Relaxed structures from a DFT study of Cd on Zr's site in HfZrO4 (P21)

They can include metastable forms and reference structures, such as a clean host or a free molecule. Learned potentials proposed many of the starting structures, and made any amorphous part.

A periodic cell (CdHf32O128Zr31, charge +1, atomic moments summing to 0.9 μB), relaxed in r2SCAN:
192
Lattice="10.1016 -10.1551 -0.0009 -10.1016 -10.1551 0.0009 -10.097 0 -10.5312" pbc="T T T"
Hf -13.942 -15.271 -10.363
Hf -8.975 -15.186 -10.378
Hf -8.924 -10.129 -10.368
Hf -3.872 -10.147 -10.366
Hf -13.975 -5.066 -10.36
Hf -8.919 -5.057 -10.359
Hf -13.949 -10.155 -10.339
O -7.885 -16.995 -9.938
O -2.9 -6.926 -9.861
O -2.876 -11.97 -9.845
O -12.931 -11.95 -9.841
O -7.888 -11.917 -9.833
O -12.954 -6.886 -9.825
O -7.883 -6.835 -9.823
O -7.826 -1.57 -9.755
O -10.228 -19.036 -9.362
O -5.202 -3.835 -9.354
O -10.411 -16.402 -9.271
O -5.243 -13.95 -9.337
O -10.281 -13.892 -9.333
O -15.414 -8.92 -9.271
O -10.297 -8.856 -9.335
O -5.25 -8.884 -9.339
O -10.269 -3.779 -9.317
O -5.213 -16.494 -9.154
O -0.215 -11.426 -9.199
O -15.292 -11.482 -9.14
O -10.273 -11.38 -9.139
O -5.229 -11.414 -9.121
O -10.276 -6.321 -9.123
O -5.238 -6.348 -9.116
O -18 -10.546 -8.843
O -12.969 -14.556 -8.618
O -7.952 -14.518 -8.63
O -2.887 -14.523 -8.61
O -13.012 -9.445 -8.6
O -7.936 -9.421 -8.622
O -2.881 -9.45 -8.617
O -7.919 -4.295 -8.628
Cd -8.896 -17.723 -8.052
Zr -13.901 -12.757 -8.063
Zr -8.92 -12.659 -8.073
Zr -3.863 -12.674 -8.064
Zr -13.973 -7.594 -8.056
Zr -8.914 -7.591 -8.064
Zr -3.872 -7.611 -8.057
Zr -8.948 -2.499 -8.006
Zr -6.243 -15.202 -7.754
Zr -11.237 -15.245 -7.734
Zr -11.273 -10.125 -7.734
Zr -6.238 -10.142 -7.739
Zr -1.171 -10.126 -7.749
Zr -11.282 -5.058 -7.736
Zr -6.239 -5.056 -7.734
Zr -16.17 -10.27 -7.636
O -7.056 -17.068 -7.247
O -12.24 -11.97 -7.2
O -7.204 -11.977 -7.186
O -2.134 -11.987 -7.204
O -12.263 -6.899 -7.192
O -7.215 -6.892 -7.177
O -2.169 -6.91 -7.201
O -7.116 -1.998 -7.173
O -4.862 -13.958 -6.673
O -9.907 -13.93 -6.675
O -9.915 -8.862 -6.678
O -4.879 -8.882 -6.665
O -9.904 -3.79 -6.663
O -4.862 -3.82 -6.669
O -14.911 -8.898 -6.619
O 0.158 -8.905 -6.628
O -4.839 -16.501 -6.468
O -14.915 -11.439 -6.456
O -9.894 -11.396 -6.473
O -4.85 -11.418 -6.462
O 0.216 -11.422 -6.485
O -9.906 -6.327 -6.465
O -4.852 -6.348 -6.458
O 0.094 -6.267 -6.378
O 2.816 -9.443 -6.141
O -7.254 -14.482 -5.979
O -2.193 -14.481 -5.966
O -12.281 -9.411 -5.957
O -7.258 -9.4 -5.964
O -2.216 -9.418 -5.977
O -2.226 -4.284 -5.983
O -7.234 -4.395 -5.932
Hf -6.229 -17.772 -5.462
Hf -11.266 -12.683 -5.446
Hf -6.222 -12.69 -5.443
Hf -1.178 -12.681 -5.441
Hf -11.277 -7.599 -5.443
Hf -6.219 -7.604 -5.435
Hf -1.174 -7.613 -5.441
Hf -6.236 -2.585 -5.407
Hf -8.937 -15.223 -5.107
Hf -3.88 -15.219 -5.106
Hf -13.955 -10.134 -5.071
Hf -8.926 -10.141 -5.099
Hf -3.891 -10.137 -5.1
Hf 1.154 -10.122 -5.107
Hf -8.933 -5.072 -5.087
Hf -3.863 -5.077 -5.1
O -2.857 -17.021 -4.568
O -2.855 -11.945 -4.581
O 2.199 -11.943 -4.582
O -2.851 -6.867 -4.557
O 2.196 -6.885 -4.607
O -7.882 -11.939 -4.543
O -7.903 -6.875 -4.539
O -2.82 -1.758 -4.548
O -5.244 -13.947 -4.071
O -0.197 -13.943 -4.067
O -10.296 -8.869 -4.084
O -5.258 -8.874 -4.054
O 4.834 -8.877 -4.071
O -5.23 -3.817 -4.053
O -0.191 -3.794 -4.071
O -0.208 -8.868 -4.05
O -5.25 -16.485 -3.876
O -0.2 -16.487 -3.88
O -10.271 -11.417 -3.872
O -5.244 -11.41 -3.851
O -0.182 -11.399 -3.889
O 4.879 -11.421 -3.87
O -5.247 -6.348 -3.852
O -0.161 -6.335 -3.818
O -2.9 -14.514 -3.354
O 2.184 -9.419 -3.411
O -2.912 -19.562 -3.341
O -7.938 -14.51 -3.343
O 2.16 -14.508 -3.346
O -7.952 -9.441 -3.323
O -2.906 -9.447 -3.341
O -2.881 -4.362 -3.343
Zr -3.89 -17.725 -2.801
Zr -8.911 -12.688 -2.813
Zr -3.843 -12.664 -2.832
Zr 1.188 -12.664 -2.812
Zr -8.936 -7.584 -2.821
Zr -3.863 -7.599 -2.805
Zr 1.187 -7.595 -2.799
Zr -3.87 -2.532 -2.801
Zr -6.243 -15.211 -2.478
Zr -1.187 -15.201 -2.475
Zr -11.334 -10.158 -2.517
Zr -6.249 -10.139 -2.456
Zr -1.181 -10.127 -2.475
Zr 3.873 -10.134 -2.476
Zr -1.175 -5.063 -2.464
Zr -6.23 -5.045 -2.456
O -2.182 -17.026 -1.914
O -2.138 -11.983 -1.947
O 2.893 -11.965 -1.935
O -7.22 -6.886 -1.878
O -2.156 -6.908 -1.92
O 2.882 -6.865 -1.922
O -2.171 -1.831 -1.923
O -7.234 -11.947 -1.833
O -9.988 -8.854 -1.467
O -4.86 -13.936 -1.411
O 0.177 -13.941 -1.409
O -4.885 -8.883 -1.373
O 0.182 -8.867 -1.409
O 5.237 -8.863 -1.41
O -4.865 -3.795 -1.396
O 0.183 -3.793 -1.4
O 0.212 -16.486 -1.256
O -4.877 -16.474 -1.209
O -9.928 -11.43 -1.248
O -4.814 -11.41 -1.216
O 0.208 -11.399 -1.216
O 5.238 -11.404 -1.205
O -4.838 -6.333 -1.215
O 0.198 -6.331 -1.182
O -2.198 -14.477 -0.705
O 2.835 -14.455 -0.717
O -7.315 -9.353 -0.671
O -2.201 -9.415 -0.697
O 2.837 -9.377 -0.733
O 7.919 -9.44 -0.698
O -2.192 -4.346 -0.686
O 2.84 -4.25 -0.696
Hf -1.18 -17.724 -0.176
Hf -6.075 -12.72 -0.213
Hf -1.159 -12.666 -0.185
Hf 3.871 -12.678 -0.172
Hf -6.16 -7.617 -0.17
Hf -1.173 -7.597 -0.172
Hf 3.878 -7.603 -0.165
Hf -1.2 -2.543 -0.163
Hf -9.086 -10.084 -0.021

A periodic cell (CdHf16O64Zr15, charge +2, net moment 2 μB), relaxed in HSE06 with forces of up to 0.12 eV/Å left:
96
Lattice="-0.0046 0 10.5321 10.0993 0 5.2652 -0.0023 10.1551 5.266" pbc="T T T"
Cd 0.841 2.651 2.477
O 2.977 2.949 3.164
O 0.164 6.357 3.848
O 0.153 1.195 3.93
O 5.307 1.269 3.926
O 0.081 3.885 4.145
O 2.895 0.688 4.548
O 2.829 5.783 4.493
O 7.955 0.68 4.566
Hf 3.919 2.444 5.246
Hf 1.166 0.003 5.431
Hf 1.144 5.093 5.433
O 7.149 3.189 5.925
O 2.199 3.275 5.922
O 2.233 8.497 6.059
O 10.02 1.187 6.413
O 4.886 1.221 6.529
O 4.851 6.299 6.456
O 4.837 3.764 6.735
O 2.195 5.852 7.146
O 7.272 0.727 7.196
O 2.205 0.757 7.197
O 7.192 5.742 7.171
Zr 1.123 2.543 7.709
Zr 6.264 7.548 7.73
Zr 1.184 7.622 7.738
Zr 6.251 2.527 7.757
Zr 3.86 5.101 8.073
Zr 8.906 5.085 8.057
Zr 4.05 10.082 8.179
O 7.94 3.245 8.583
O 7.912 8.316 8.6
O 2.862 8.43 8.626
O 2.827 3.269 8.684
O 5.195 1.246 9.124
O 0.155 1.26 9.062
O 0.128 6.347 9.093
O 5.197 6.346 9.121
O 0.146 3.809 9.249
O 5.235 3.8 9.331
O 0.201 8.854 9.315
O 5.256 8.89 9.358
O 7.874 0.738 9.819
O 7.857 5.829 9.799
O 2.785 5.918 9.751
O 2.824 0.729 9.977
Hf 3.962 2.477 10.386
Hf 8.901 2.522 10.375
Hf 3.834 7.62 10.364
Hf 8.883 7.582 10.356
Hf 1.073 5.151 10.618
Hf 6.211 5.073 10.697
Hf 6.294 10.146 10.757
O 2.2 3.395 10.855
O 7.216 3.284 11.249
O 2.192 8.348 11.276
O 7.229 8.331 11.257
O 9.893 6.345 11.74
O 4.824 6.35 11.74
O 4.934 1.2 11.756
O 9.911 1.278 11.75
O 9.899 3.807 11.949
O 9.922 8.858 11.927
O 4.83 3.794 11.959
O 4.867 8.876 11.998
O 2.142 5.72 12.415
O 7.181 5.798 12.447
O 7.229 0.741 12.457
O 3.045 1.979 12.807
Zr 6.236 2.538 12.999
Zr 1.157 7.594 12.973
Zr 6.236 7.625 13.021
Zr 8.88 5.078 13.311
Zr 3.905 5.191 13.274
Zr 8.947 10.145 13.348
Zr 3.843 10.114 13.366
O 7.866 3.277 13.9
O 2.817 8.336 13.93
O 7.904 8.369 13.89
O 5.216 6.358 14.379
O 0.143 8.852 14.536
O 5.06 3.805 14.595
O 5.192 8.862 14.639
O 7.865 5.819 15.078
Hf 8.908 2.533 15.606
Hf 8.902 7.619 15.614
Hf 3.846 7.596 15.668
Hf 1.06 10.073 15.807
Hf 6.206 5.023 15.951
Hf 6.252 10.097 15.963
O 7.253 8.342 16.527
O 9.731 3.922 17.019
O 9.891 6.404 17.008
O 9.922 8.904 17.191
O 4.895 8.825 17.262
Zr 8.881 10.141 18.553

A periodic cell (CdHf16O64Zr15, charge +1, net moment 1 μB), relaxed in HSE06 with forces of up to 0.11 eV/Å left:
96
Lattice="-0.0046 0 10.5321 10.0993 0 5.2652 -0.0023 10.1551 5.266" pbc="T T T"
Cd 1.14 2.597 2.57
O 2.977 3.304 3.322
O 0.124 1.224 3.925
O 5.284 1.265 3.911
O 0.189 6.381 3.865
O 0.062 3.899 4.183
O 2.813 0.731 4.394
O 7.943 0.702 4.58
O 2.841 5.889 4.568
Hf 3.876 2.539 5.078
Hf 1.141 0.037 5.434
Hf 1.162 5.102 5.449
Hf 6.257 0.013 5.48
O 7.188 3.224 5.964
O 2.198 3.296 5.977
O 2.272 8.584 6.077
O 4.835 1.255 6.484
O 9.973 1.266 6.452
O 4.892 6.318 6.471
O 4.84 3.799 6.692
O 2.227 9.749 6.936
O 2.185 0.755 7.148
O 7.231 0.723 7.202
O 7.233 5.768 7.2
O 2.188 5.876 7.185
Zr 6.225 2.546 7.729
Zr 1.171 2.572 7.718
Zr 6.269 7.546 7.751
Zr 1.149 7.654 7.802
Zr 8.936 0.018 8.063
Zr 3.844 5.105 8.079
Zr 8.946 5.062 8.086
Zr 4.018 10.032 8.181
O 7.909 3.246 8.603
O 7.921 8.339 8.598
O 2.853 3.285 8.679
O 2.95 8.186 8.654
O 0.126 1.31 9.067
O 5.205 1.253 9.138
O 5.223 6.329 9.135
O 0.181 6.362 9.136
O 0.209 3.817 9.324
O 5.265 3.803 9.303
O 0.21 8.88 9.311
O 5.258 8.874 9.355
O 7.869 0.711 9.831
O 2.78 0.801 9.828
O 7.885 5.841 9.827
O 2.85 5.774 9.857
Hf 3.976 2.513 10.332
Hf 8.897 2.532 10.367
Hf 3.851 7.563 10.411
Hf 8.904 7.611 10.363
Hf 1.011 0.07 10.522
Hf 1.093 5.142 10.708
Hf 6.23 5.072 10.704
O 2.205 3.272 11.159
O 7.218 8.338 11.243
O 7.214 3.262 11.262
O 2.199 8.382 11.271
O 4.775 1.225 11.805
O 9.888 1.298 11.762
O 4.877 6.326 11.764
O 9.925 6.375 11.762
O 4.849 3.796 11.922
O 9.889 8.879 11.886
O 9.92 3.828 11.994
O 4.86 8.876 11.979
O 2.161 5.808 12.446
O 7.168 0.733 12.47
O 7.229 5.794 12.46
Zr 6.21 2.565 13.021
Zr 1.169 7.638 12.987
Zr 6.256 7.62 12.989
Zr 8.859 0.017 13.296
Zr 3.846 5.079 13.339
Zr 8.908 5.085 13.337
Zr 3.837 10.147 13.332
O 7.908 3.277 13.898
O 7.948 8.335 13.866
O 2.84 8.372 13.963
O 5.241 6.358 14.401
O 0.158 8.896 14.538
O 5.243 3.821 14.595
O 5.26 8.885 14.586
O 7.916 5.819 15.109
Hf 4.003 7.576 15.595
Hf 8.904 7.64 15.631
Hf 8.919 2.576 15.652
Hf 6.246 5.043 15.983
Hf 6.218 10.141 15.989
O 7.24 8.357 16.517
O 9.91 6.426 17.026
O 9.792 3.913 17.102
O 4.893 8.821 17.222
O 9.91 8.93 17.188

A periodic cell (CdHf16O64Zr15), relaxed in HSE06 with forces of up to 0.11 eV/Å left:
96
Lattice="-0.0046 0 10.5321 10.0993 0 5.2652 -0.0023 10.1551 5.266" pbc="T T T"
Cd 1.177 2.6 2.546
O 2.975 3.353 3.424
O 0.127 1.221 3.912
O 5.277 1.272 3.923
O 0.192 6.38 3.86
O 0.065 3.894 4.163
O 2.809 0.735 4.388
O 7.93 0.695 4.571
O 2.84 5.912 4.579
Hf 3.878 2.559 5.088
Hf 1.143 0.039 5.429
Hf 1.169 5.088 5.439
Hf 6.249 0.018 5.488
O 7.184 3.212 5.974
O 2.181 3.287 5.971
O 2.27 8.592 6.082
O 9.946 1.248 6.442
O 4.835 1.254 6.502
O 4.896 6.322 6.466
O 4.85 3.806 6.686
O 2.219 9.758 6.935
O 2.178 0.745 7.145
O 7.224 0.718 7.21
O 7.24 5.776 7.197
O 2.188 5.871 7.181
Zr 1.183 2.576 7.722
Zr 6.27 7.556 7.736
Zr 6.202 2.541 7.758
Zr 1.147 7.636 7.808
Zr 3.843 0.01 8.074
Zr 8.936 0.013 8.06
Zr 3.848 5.098 8.076
Zr 8.952 5.062 8.076
Zr 4.016 10.046 8.179
O 2.879 3.28 8.586
O 7.889 3.254 8.611
O 2.954 8.185 8.649
O 7.924 8.331 8.593
O 0.115 1.3 9.059
O 5.237 6.335 9.124
O 0.183 6.352 9.124
O 5.19 1.255 9.153
O 0.202 3.811 9.306
O 5.229 3.807 9.331
O 0.212 8.873 9.315
O 5.259 8.884 9.349
O 7.863 0.718 9.826
O 2.76 0.809 9.822
O 7.891 5.835 9.828
O 2.865 5.77 9.853
Hf 8.902 2.533 10.356
Hf 3.84 2.564 10.377
Hf 3.858 7.561 10.406
Hf 8.903 7.602 10.361
Hf 0.999 0.072 10.524
Hf 6.2 0.011 10.714
Hf 1.162 5.042 10.739
Hf 6.229 5.061 10.701
O 2.217 3.321 11.218
O 7.221 8.343 11.237
O 7.227 3.257 11.264
O 2.205 8.39 11.261
O 4.899 6.335 11.746
O 9.933 6.366 11.749
O 4.747 1.242 11.813
O 9.878 1.29 11.754
O 9.886 8.865 11.89
O 4.88 3.811 11.957
O 9.921 3.825 11.98
O 4.86 8.879 11.977
O 7.153 0.725 12.466
O 7.242 5.798 12.459
O 2.192 5.854 12.458
Zr 6.209 2.57 13.023
Zr 1.178 7.636 12.977
Zr 6.261 7.616 12.983
Zr 8.852 0.014 13.288
Zr 3.841 5.061 13.347
Zr 8.924 5.077 13.337
O 7.915 3.267 13.893
O 7.955 8.323 13.864
O 2.841 8.387 13.966
O 5.237 6.359 14.396
O 0.149 8.893 14.54
O 5.279 3.821 14.601
O 5.263 8.888 14.582
O 7.919 5.807 15.109
Hf 4.004 7.582 15.59
Hf 8.917 7.614 15.636
Hf 8.916 2.573 15.651
Hf 6.254 5.037 15.985
O 7.244 8.356 16.504
O 9.933 6.398 17.025
O 9.761 3.894 17.1
O 4.893 8.833 17.212
O 9.91 8.92 17.184

A periodic cell (CdHf16O64Zr15, charge -2), relaxed in HSE06 with forces of up to 0.17 eV/Å left:
96
Lattice="-0.0046 0 10.5321 10.0993 0 5.2652 -0.0023 10.1551 5.266" pbc="T T T"
O 2.174 0.451 1.907
Cd 1.238 2.506 2.49
O 3.006 3.319 3.394
O 0.188 6.38 3.84
O 0.125 1.236 3.949
O 5.24 1.284 3.869
O 0.064 3.901 4.158
O 7.889 0.733 4.543
O 2.87 0.73 4.566
O 2.864 5.815 4.566
Hf 3.874 2.561 5.078
Hf 1.15 0.04 5.421
Hf 6.222 0.01 5.442
Hf 1.167 5.079 5.429
O 2.14 8.249 5.917
O 7.208 3.24 5.965
O 2.171 3.264 5.965
O 9.835 1.199 6.438
O 4.85 1.27 6.488
O 4.863 6.349 6.469
O 4.865 3.819 6.675
O 2.154 0.716 7.19
O 7.202 0.704 7.199
O 2.159 5.777 7.205
O 7.223 5.79 7.198
Zr 6.226 2.538 7.731
Zr 1.182 2.559 7.746
Zr 1.189 7.627 7.722
Zr 6.236 7.614 7.733
Zr 3.854 0.021 8.065
Zr 8.939 0.034 8.065
Zr 3.857 5.086 8.066
Zr 8.948 5.057 8.057
Zr 3.856 10.148 8.076
O 2.911 3.243 8.565
O 7.902 3.249 8.601
O 2.902 8.286 8.594
O 7.921 8.345 8.597
O 0.174 1.289 9.13
O 5.222 1.271 9.122
O 0.17 6.358 9.111
O 5.228 6.351 9.107
O 0.218 3.819 9.301
O 5.238 3.822 9.328
O 0.196 8.88 9.311
O 5.236 8.886 9.331
O 7.866 0.732 9.822
O 2.84 0.756 9.823
O 2.857 5.826 9.813
O 7.893 5.843 9.819
Hf 8.924 2.54 10.364
Hf 3.865 2.56 10.37
Hf 3.859 7.61 10.365
Hf 8.917 7.616 10.356
Hf 6.206 0.005 10.703
Hf 1.173 5.072 10.726
Hf 6.235 5.083 10.703
O 2.266 3.387 11.169
O 7.228 8.35 11.231
O 2.179 8.369 11.222
O 7.248 3.288 11.252
O 9.901 6.339 11.731
O 4.879 6.359 11.719
O 4.843 1.283 11.752
O 9.886 1.294 11.784
O 9.897 8.856 11.944
O 4.909 3.824 11.953
O 9.926 3.814 11.98
O 4.86 8.892 11.954
O 7.203 0.721 12.453
O 7.23 5.807 12.463
O 2.182 5.854 12.455
Zr 6.236 2.559 13.018
Zr 6.23 7.626 12.997
Zr 1.169 7.653 12.983
Zr 8.905 0.033 13.344
Zr 3.845 5.058 13.336
Zr 8.928 5.082 13.329
O 7.947 3.256 13.879
O 7.921 8.338 13.87
O 2.871 8.356 13.867
O 5.221 6.359 14.377
O 5.31 3.824 14.594
O 0.165 8.906 14.576
O 5.226 8.896 14.587
O 7.912 5.815 15.098
Hf 3.861 7.606 15.617
Hf 8.922 7.627 15.617
Hf 8.948 2.558 15.657
Hf 6.236 5.075 15.974
Hf 1.155 10.147 15.985
O 7.226 8.345 16.497
O 9.917 6.401 17.014
O 9.806 3.886 17.104
O 4.857 8.879 17.208
O 9.902 8.924 17.194

A periodic cell (CdHf16O64Zr15, charge -1, net moment 1 μB), relaxed in HSE06 with forces of up to 0.15 eV/Å left:
96
Lattice="-0.0046 0 10.5321 10.0993 0 5.2652 -0.0023 10.1551 5.266" pbc="T T T"
O 2.182 0.467 1.904
Cd 1.204 2.501 2.503
O 2.993 3.296 3.329
O 0.186 6.377 3.843
O 5.241 1.283 3.864
O 0.123 1.239 3.96
O 0.07 3.897 4.171
O 2.868 0.731 4.566
O 7.898 0.736 4.552
O 2.864 5.804 4.561
Hf 3.869 2.55 5.069
Hf 1.151 0.038 5.427
Hf 6.226 0.007 5.438
Hf 1.164 5.088 5.438
O 2.143 8.252 5.92
O 2.187 3.269 5.994
O 7.213 3.256 5.959
O 9.851 1.218 6.445
O 4.85 1.272 6.476
O 4.855 6.346 6.481
O 4.846 3.813 6.683
O 2.158 0.726 7.197
O 7.207 0.708 7.193
O 2.159 5.778 7.213
O 7.219 5.782 7.204
Zr 6.244 2.543 7.703
Zr 1.152 2.551 7.738
Zr 1.19 7.64 7.715
Zr 6.237 7.609 7.746
Zr 3.851 0.005 8.058
Zr 8.942 0.038 8.063
Zr 3.86 5.106 8.072
Zr 8.945 5.055 8.066
Zr 3.858 10.138 8.08
O 7.922 3.239 8.593
O 2.901 8.287 8.599
O 7.922 8.348 8.603
O 2.865 3.256 8.69
O 0.18 1.295 9.137
O 5.24 1.271 9.109
O 5.219 6.349 9.12
O 0.163 6.371 9.118
O 0.21 3.831 9.311
O 5.269 3.818 9.301
O 0.199 8.887 9.307
O 5.239 8.881 9.335
O 2.873 0.734 9.826
O 7.875 0.724 9.826
O 2.845 5.829 9.818
O 7.89 5.843 9.823
Hf 4.012 2.5 10.339
Hf 8.915 2.539 10.369
Hf 3.857 7.614 10.371
Hf 8.921 7.623 10.357
Hf 6.235 5.091 10.705
Hf 1.103 5.166 10.689
O 2.24 3.333 11.04
O 7.228 3.286 11.248
O 7.228 8.344 11.235
O 2.174 8.36 11.23
O 9.896 6.345 11.741
O 4.866 6.353 11.735
O 4.873 1.256 11.755
O 9.89 1.3 11.791
O 4.866 3.805 11.922
O 9.899 8.869 11.937
O 9.918 3.818 11.986
O 4.862 8.891 11.951
O 2.158 5.796 12.435
O 7.214 0.72 12.46
O 7.213 5.798 12.466
Zr 6.239 2.551 13.019
Zr 6.227 7.632 12.999
Zr 1.164 7.652 12.991
Zr 3.851 5.08 13.339
Zr 8.909 5.088 13.328
Zr 8.909 0.03 13.351
O 7.942 3.257 13.877
O 2.879 8.332 13.858
O 7.918 8.344 13.87
O 5.227 6.362 14.39
O 5.286 3.828 14.586
O 0.177 8.905 14.572
O 5.229 8.896 14.587
O 7.91 5.822 15.1
Hf 3.867 7.609 15.623
Hf 8.911 7.651 15.612
Hf 8.948 2.558 15.658
Hf 6.229 5.084 15.976
Hf 6.23 10.132 15.977
Hf 1.17 10.152 15.981
O 7.224 8.339 16.509
O 9.897 6.423 17.015
O 9.846 3.9 17.106
O 4.86 8.869 17.215
O 9.902 8.93 17.195

A periodic cell (CdHf16O64Zr15, charge +2, net moment 2 μB), relaxed in DD-RSH-CAM with forces of up to 0.16 eV/Å left:
96
Lattice="-0.0046 0 10.5321 10.0993 0 5.2652 -0.0023 10.1551 5.266" pbc="T T T"
Cd 0.819 2.631 2.504
O 2.966 2.958 3.149
O 0.146 6.347 3.829
O 0.129 1.175 3.927
O 5.299 1.263 3.911
O 0.063 3.88 4.164
O 2.881 0.706 4.533
O 7.943 0.702 4.551
Hf 3.918 2.437 5.246
Hf 1.147 5.082 5.434
O 7.169 3.206 5.94
O 2.215 3.292 5.918
O 2.244 8.511 6.071
O 10.03 1.183 6.399
O 4.865 6.292 6.437
O 4.904 1.215 6.51
O 4.858 3.758 6.736
O 2.214 5.875 7.128
O 7.289 0.742 7.182
O 2.224 0.769 7.182
O 7.211 5.762 7.155
Zr 1.152 2.534 7.721
Zr 6.268 7.532 7.735
Zr 1.186 7.617 7.74
Zr 6.257 2.517 7.755
Zr 3.849 5.074 8.062
Zr 8.896 5.071 8.057
Zr 4.05 10.07 8.186
O 7.927 3.259 8.595
O 7.884 8.342 8.618
O 2.845 8.441 8.641
O 2.833 3.278 8.667
O 5.18 1.24 9.105
O 0.151 1.25 9.051
O 0.116 6.337 9.077
O 5.175 6.337 9.102
O 0.15 3.797 9.275
O 5.239 3.792 9.335
O 0.185 8.84 9.33
O 5.23 8.887 9.381
O 2.766 5.922 9.737
O 7.849 0.756 9.807
O 7.834 5.85 9.781
O 2.804 0.753 9.963
Hf 3.971 2.463 10.361
Hf 8.896 2.507 10.386
Hf 3.822 7.601 10.363
Hf 8.875 7.57 10.357
Hf 1.061 5.161 10.617
Hf 6.213 5.064 10.694
Hf 1.164 10.149 10.695
Hf 6.302 10.139 10.752
O 2.208 3.404 10.905
O 7.237 3.307 11.268
O 7.246 8.348 11.273
O 2.205 8.36 11.291
O 4.944 1.194 11.74
O 9.928 1.274 11.743
O 4.833 6.34 11.728
O 9.903 6.339 11.726
O 9.934 8.854 11.945
O 4.842 3.788 11.961
O 9.925 3.801 11.975
O 4.881 8.868 12.022
O 7.25 0.766 12.442
O 2.159 5.74 12.4
O 7.202 5.818 12.431
O 3.064 2.001 12.807
Zr 6.241 2.528 12.998
Zr 1.156 7.588 12.98
Zr 6.24 7.617 13.022
Zr 8.88 5.064 13.306
Zr 3.909 5.187 13.267
Zr 8.938 10.131 13.348
Zr 3.843 10.102 13.359
O 7.856 3.294 13.912
O 2.793 8.361 13.946
O 7.882 8.389 13.906
O 5.201 6.358 14.357
O 5.053 3.803 14.601
O 0.124 8.842 14.55
O 5.172 8.857 14.66
O 2.81 5.796 15.005
O 7.851 5.833 15.063
Hf 8.912 2.527 15.614
Hf 8.892 7.609 15.615
Hf 3.837 7.585 15.673
Hf 1.061 10.062 15.803
Hf 6.207 5.013 15.947
Hf 6.253 10.085 15.966
O 7.268 8.358 16.544
O 9.745 3.924 17.039
O 9.903 6.408 16.993
O 9.938 8.904 17.211
O 4.911 8.817 17.287
Zr 8.879 10.136 18.552

A periodic cell (CdHf16O64Zr15, charge +1, net moment 1 μB), relaxed in DD-RSH-CAM with forces of up to 0.18 eV/Å left:
96
Lattice="-0.0046 0 10.5321 10.0993 0 5.2652 -0.0023 10.1551 5.266" pbc="T T T"
Cd 1.114 2.601 2.62
O 2.96 3.341 3.362
O 0.168 6.368 3.843
O 0.098 1.201 3.927
O 5.267 1.259 3.887
O 0.039 3.893 4.209
O 2.799 0.75 4.381
O 7.927 0.723 4.564
O 2.823 5.913 4.555
Hf 3.871 2.538 5.07
Hf 1.142 0.025 5.431
Hf 6.262 0.006 5.474
Hf 1.167 5.089 5.452
O 7.214 3.244 5.981
O 2.212 3.314 5.989
O 2.277 8.585 6.089
O 9.989 1.259 6.436
O 4.857 1.248 6.463
O 4.909 6.313 6.453
O 4.863 3.796 6.693
O 2.248 9.766 6.915
O 2.202 0.765 7.131
O 7.252 0.742 7.184
O 7.251 5.786 7.185
O 2.205 5.899 7.171
Zr 6.231 2.538 7.722
Zr 1.192 2.559 7.726
Zr 6.275 7.533 7.756
Zr 1.147 7.642 7.806
Zr 8.929 0.004 8.061
Zr 8.934 5.044 8.086
Zr 3.839 5.084 8.063
Zr 4.011 10.019 8.183
O 7.898 3.256 8.613
O 7.898 8.363 8.615
O 2.865 3.292 8.653
O 2.923 8.216 8.672
O 5.188 1.248 9.113
O 0.123 1.294 9.058
O 0.168 6.346 9.121
O 5.2 6.323 9.112
O 5.268 3.798 9.306
O 0.198 8.861 9.324
O 0.216 3.798 9.351
O 5.235 8.869 9.373
O 7.841 0.731 9.818
O 2.758 0.832 9.812
O 2.832 5.788 9.837
O 7.858 5.862 9.81
Hf 3.987 2.499 10.306
Hf 8.886 2.513 10.378
Hf 3.84 7.55 10.409
Hf 8.897 7.6 10.366
Hf 1.015 0.056 10.52
Hf 6.227 5.069 10.701
Hf 1.086 5.15 10.702
O 2.236 3.295 11.197
O 7.226 3.287 11.281
O 2.209 8.39 11.286
O 7.234 8.355 11.259
O 4.893 6.325 11.747
O 9.934 6.364 11.745
O 4.799 1.218 11.779
O 9.902 1.292 11.755
O 4.837 3.786 11.925
O 9.902 8.867 11.908
O 9.944 3.823 12.022
O 4.872 8.871 11.998
O 2.18 5.814 12.43
O 7.245 5.81 12.45
O 7.192 0.759 12.454
Zr 6.212 2.558 13.023
Zr 1.171 7.626 12.995
Zr 6.256 7.613 12.99
Zr 8.857 0.01 13.296
Zr 8.903 5.066 13.333
Zr 3.835 10.138 13.318
Zr 3.842 5.068 13.352
O 7.906 3.286 13.906
O 7.927 8.356 13.882
O 2.821 8.397 13.972
O 5.225 6.361 14.387
O 5.253 3.814 14.595
O 0.14 8.882 14.554
O 5.242 8.88 14.603
O 7.904 5.831 15.095
Hf 3.996 7.567 15.602
Hf 8.896 7.629 15.633
Hf 8.926 2.562 15.66
Hf 6.25 5.033 15.977
Hf 6.221 10.126 15.991
O 7.256 8.373 16.532
O 9.924 6.43 17.009
O 9.813 3.913 17.121
O 4.906 8.81 17.244
O 9.926 8.928 17.207
